{"formula": "the 180° domain wall on (21-30) in wurtzite SiC", "case": "an IDB* with a kink every 2½ cells, whose step moves those kinks, at +2% biaxial strain across the polar axis", "xc": "r²SCAN+rVV10", "mean bond length of Si (inside a domain) [Å]": 1.908, "mean bond length of Si (at the wall) [Å]": 1.900, "mean bond length of Si (at the moving wall's transition state) [Å]": 1.896}